Calculated properties

Q: What does HSE06 on r2SCAN geometries give for an O atom (bonded to 3 Ga; to 2 Ga without the defect; 2.38 Å from the defect) at interstitial H (charge -1; as H on metal; nearest metals Ga at 1.5 Å, Ga at 2.2 Å, Ga at 2.7 Å, Ga at 2.8 Å and Ga at 2.9 Å) in amorphous Ga2O3 (remark: such values missed their lab check; a learned potential made the glass; usually not the lowest form at this charge)?
A: The nuclear quadrupole coupling constant C_Q of ¹⁷O is 3.60 MHz.

Q: What does r2SCAN give for an O atom (bonded to 1 Ga and 2 Zn at 1.78 to 1.92 Å) in Ga-Zn-O in the amorphous phase (Ga:Zn at. ratio 1:1) (defect-free, quenched sample 4) (remark: such values missed their lab check; a learned potential made the glass; the sign means little, as η is near 1)?
A: The nuclear quadrupole coupling constant C_Q of ¹⁷O is 3.80 MHz and the ηQ is 0.95.

Q: What does LAK on r2SCAN geometries give for an O atom (bonded to 1 In and 2 Ga; 3.84 Å from the defect) at an O vacancy (charge 0; the missing O was bonded to 3 Ga; nearest metals Ga at 1.5 Å, Ga at 1.7 Å, Ga at 1.9 Å, Ga at 3.6 Å and Ga at 3.6 Å) in In-Ga-O in the amorphous phase (In:Ga at. ratio 1:5) (remark: such values missed their lab check; a learned potential made the glass)?
A: The nuclear quadrupole coupling constant C_Q of ¹⁷O is 4.55 MHz.

Task: estimate the HSE06 on r2SCAN geometries result for an O atom (bonded to 2 In and 2 Ga; 3.94 Å from the defect) at an O vacancy (charge +2; the missing O was bonded to 1 In and 2 Ga; nearest metals In at 1.9 Å, Ga at 2.2 Å, Ga at 2.7 Å, Ga at 3.4 Å and Ga at 3.5 Å) in amorphous In-Ga-Zn oxide (In:Ga:Zn = 3:2:1) (remark: such values missed their lab check; a learned potential made the glass; includes a lasting rearrangement of the glass).
Answer: nuclear quadrupole coupling constant C_Q of ¹⁷O 3.39 MHz

Task: estimate the LAK on r2SCAN geometries result for an O atom (bonded to 4 In; 3.16 Å from the defect) at an O vacancy holding two H (charge 0; as two H on metals; the missing O was bonded to 4 In; nearest metals In at 1.9 Å, In at 2.1 Å, In at 2.4 Å, In at 2.6 Å and In at 3.4 Å) in In-Zn-O in the amorphous phase (In:Zn at. ratio 2:1) (remark: such values missed their lab check; a learned potential made the glass).
Answer: nuclear quadrupole coupling constant C_Q of ¹⁷O 1.34 MHz

Task: estimate the LAK on r2SCAN geometries result for an O atom (bonded to 1 In and 3 Ga; 3.54 Å from the defect) at interstitial H (charge +1; as a hydroxyl; nearest metals Ga at 2.5 Å, In at 2.9 Å, In at 2.9 Å, Ga at 3.0 Å and Ga at 3.2 Å) in In-Ga-O in the amorphous phase (In:Ga at. ratio 1:2) (remark: such values missed their lab check; a learned potential made the glass; the structure isn't a minimum in HSE06).
Answer: nuclear quadrupole coupling constant C_Q of ¹⁷O 3.24 MHz

Q: What does HSE06 on r2SCAN geometries give for an O atom (neighbours Ga at 1.91 Å (which has 3 O), Zn at 1.97 Å (4 O), In at 2.20 Å (6 O), Zn at 2.24 Å (5 O); 2.88 Å from the defect) at an O vacancy holding one H (charge -1; as H on metal; the missing O was bonded to 1 In, 1 Ga and 1 Zn; nearest metals Zn at 1.7 Å, In at 1.9 Å, Ga at 2.3 Å, Ga at 2.6 Å and Ga at 3.1 Å) in amorphous InGaZnO4 (remark: such values missed their lab check; a learned potential made the glass; it may ionize in a larger cell; metals trap two of the electrons, and in HSE06 such forms are almost never as stable as charge +1)?
A: The nuclear quadrupole coupling constant C_Q of ¹⁷O is -1.59 MHz and the ηQ is 0.88.

Task: estimate the LAK on r2SCAN geometries result for an O atom (bonded to 4 Zn; 3.19 Å from the defect) at an O vacancy (charge +2; the missing O was bonded to 4 Zn; nearest metals Zn at 2.2 Å, Zn at 2.2 Å, Zn at 2.3 Å, Zn at 2.6 Å and In at 2.9 Å) in In-Zn-O in the amorphous phase (In:Zn at. ratio 1:5) (remark: such values missed their lab check; a learned potential made the glass).
Answer: nuclear quadrupole coupling constant C_Q of ¹⁷O 4.36 MHz